First-principles data

wurtzite Al<sub>0.67</sub>Sc<sub>0.33</sub>N alloyed with La at 8.33% of the cation sites, uniform switching path through layered-hexagonal, (0001) film, ε<sub>biax</sub> = +3%, one quasirandom Al<sub>28</sub>Sc<sub>16</sub>La<sub>4</sub>N<sub>48</sub> cell by DFT (r2SCAN) (remark: the same calculation in r2SCAN+rVV10 missed its lab check; real films switch at far lower fields) => intrinsic coercive field from the path's steepest slope (forward) 16.6 MV/cm, intrinsic coercive field from the path's steepest slope (backward) 17.6 MV/cm
Si(CH<sub>3</sub>)<sub>3</sub>(OC(CH<sub>3</sub>)(CHC(CH<sub>3</sub>)(O))) adsorbate on the (111) surface of copper by optB88-vdW//rev-vdW-DF2 (remark: the same calculation in rev-vdW-DF2 missed its lab check) => adsorption energy (negative if bound) -1.25 eV, formation energy (against CH4(g), H2O(g), SiH4(g) and H2(g)) 4.28 eV
isolated neutral Sr–Au diatomic system, vs. E<sub>cm</sub>, classical scattering on the repulsive part of V(r), lowest state found by scalar-relativistic LDA (remark: not checked against measurements) => momentum-transfer cross section (at 100 eV) 5.14 Å², momentum-transfer cross section (at 300 eV) 3.37 Å², momentum-transfer cross section (at 1000 eV) 1.96 Å², momentum-transfer cross section (at 3000 eV) 1.08 Å²
bare zinc-blende ZnS(110), surface Zn atom (bonded to 3 S; 0.5 Å below the surface's top heavy atom; one of 6 alike) by HSE06 ΔSCF on r2SCAN+rVV10 geometries (remark: its lab check passed, but had no case like this) => core-level Zn 2p3/2 binding-energy shift (relative to the substrate's own line) 0.35 eV
low-density a-InGaZnO<sub>4</sub> model with ρ = 4.75 g·cm⁻³, 96 O atoms, defect-free quenched configuration #8 by DFT (r2SCAN) (remark: not checked against measurements; a learned potential made the glass) => standard deviation over atoms of the initial-state O 1s shift 0.35 eV, lowest initial-state O 1s binding-energy shift (relative to their mean) -0.94 eV, highest initial-state O 1s binding-energy shift (relative to their mean) 0.72 eV
amorphous ternary oxide containing indium and gallium in a mole ratio of 1 to 1, O atom (bonded to 1 In and 2 Ga; to 2 In and 2 Ga without the defect; 2.31 Å from the defect) at an O vacancy holding one H (charge +1; as H on metal; the missing O was bonded to 1 In and 2 Ga; nearest metals Ga at 1.8 Å, In at 2.0 Å, Ga at 2.7 Å, Ga at 3.0 Å and In at 3.2 Å) by HSE06 on r2SCAN geometries (remark: such values missed their lab check; a learned potential made the glass; the sign means little, as η is near 1) => quadrupole coupling C_Q of ¹⁷O 3.93 MHz
bare W(110) versus amorphous Si3N4 with 4.3 NH2 and 4.3 NH per nm², initial uptake of bis(tert-butylimido)bis(dimethylamido)molybdenum after the inhibitor aniline (100 Pa; a full layer wherever it stays), precursor at 10 Pa by transition-state theory on optB88-vdW//r2SCAN+rVV10 (no better than guessing on published processes) (remark: r2SCAN+rVV10 missed its lab check on sticking probabilities; first steps on ideal surfaces, not a film's selectivity; one patch of a glass that a learned potential made; the slab has a lower form; this approach missed its lab check on selectivity; uptake on W(110) is rough) => log10 of the uptake rate on W(110) over that on Si3N4 (150 °C) 2.7, log10 of the uptake rate on W(110) over that on Si3N4 (250 °C) 2.4, log10 of the uptake rate on W(110) over that on Si3N4 (350 °C) 1.8
an isolated pair of neutral Nb and Pd atoms, lowest electronic state found, spin-unrestricted by scalar-relativistic r2SCAN (remark: spin-contaminated, so the true ground state's may differ) => net number of unpaired spins (0.45 Å apart) 1
β-trisilicon tetranitride, H<sub>i</sub>–V<sub>N</sub> pair, charge state -2, Cs symmetry by DFT (r2SCAN) => bond length H-Si (at the defect) 1.538 Å, net spin moment 0 μB
unsupported 6-cation-layer Hf<sub>0.5</sub>Zr<sub>0.5</sub>O<sub>2</sub> (010) slab cleaved from the centrosymmetric orthorhombic Pbcn phase, indices based on a 4.9 × 5.7 × 5.2 Å unit cell, layered Hf/Zr ordering, 2 adsorbed H<sub>2</sub>O per face, 26 Å² surface cell by r2SCAN+rVV10 (remark: this method missed its lab check; it may have no barrier to the lower form; only metastable) => surface energy (mean of both faces, relative to the crystal and free H2O at 0 K) -0.07 J/m², energy change from the bare film (per H2O taken up, negative if favorable) -1.366 eV
amorphous Ga-Zn oxide (Ga:Zn = 1:5), O atom (neighbours Ga at 1.87 Å (which has 3 O), Zn at 2.00 Å (4 O), Zn at 2.04 Å (4 O), Zn at 2.36 Å (4 O); 2.7 Å from the defect) at an O vacancy holding one H (charge 0; as H on metal; the missing O was bonded to 1 Ga and 2 Zn; nearest metals Zn at 1.8 Å, Zn at 2.1 Å, Zn at 2.7 Å, Zn at 2.8 Å and Ga at 2.8 Å) by LAK on r2SCAN geometries (remark: not checked against measurements; a learned potential made the glass; the structure isn't a minimum in HSE06; this form is never the stable one in HSE06) => isotropic ¹⁷O hyperfine coupling -89.0 MHz, principal ¹⁷O hyperfine value (smallest in size) -67.0 MHz, principal ¹⁷O hyperfine value (middle in size) -68.0 MHz, principal ¹⁷O hyperfine value (largest in size) -132 MHz
amorphous In-Zn oxide (In:Zn = 2:1), In atom (bonded to 5 O; 3.29 Å from the defect) at interstitial H (charge -1; as a hydroxyl; nearest metals Zn at 2.5 Å, Zn at 2.6 Å, In at 2.6 Å, In at 2.6 Å and In at 2.8 Å) by DFT (r2SCAN) (remark: such values missed their lab check, which had only other elements; a learned potential made the glass; it may ionize in a larger cell; metals trap two of the electrons, and in HSE06 such forms are almost never as stable as charge +1; includes a lasting rearrangement of the glass) => quadrupole coupling C_Q of ¹¹⁵In 89 MHz, field-gradient asymmetry η 0.41
Rh(CH<sub>2</sub>CHCH<sub>2</sub>)<sub>3</sub> + O → Rh(CH<sub>2</sub>CHCH<sub>2</sub>)<sub>2</sub> + CH<sub>2</sub>CH(CH<sub>2</sub>)O reaction with all species adsorbed on Rh(211) by rev-vdW-DF2 (remark: this method missed its lab check; a much lower path may exist; only an estimate, as no saddle converged) => activation barrier from the separately adsorbed reactants 1.16 eV
MgO(111) (hydroxylated, bridging OH: 13.1 nm⁻²), Si atom (in C3H9Si; bonded to 3 C, and to O of the surface) of the adsorbed product of the step O-H* + SiMe3(NMe2) → O-SiMe3* + HNMe2, 1.09 nm⁻² coverage by HSE06 ΔSCF on r2SCAN+rVV10 geometries (remark: not checked against measurements; the product may have lower forms) => core-level Si 2p3/2 binding-energy shift (relative to Si bonded to N and 3 C in gaseous SiMe3(NMe2)) -1.69 eV
added Na atom in a-TiN, atom relaxed after insertion at the largest voids, unweighted mean over sites by PBEsol on r2SCAN geometries (remark: the same calculation in r2SCAN missed its lab check; a learned potential made the glass; the glass settled further at some sites; single hops understate the barrier to diffusion) => barrier of the easiest single hop 2.03 eV, solution energy at the easiest hop's saddle (against bulk Na) 2.92 eV
amorphous In-Ga-Zn oxide (In:Ga:Zn = 5:1:3), O atom (bonded to 2 In and 2 Zn; 2.70 Å from the defect) at an O vacancy (charge 0; the missing O was bonded to 2 In and 1 Zn; nearest metals In at 1.4 Å, In at 2.1 Å, Zn at 2.2 Å, In at 3.2 Å and Zn at 3.3 Å) by HSE06 on r2SCAN geometries (remark: such values missed their lab check; a learned potential made the glass) => quadrupole coupling C_Q of ¹⁷O 3.37 MHz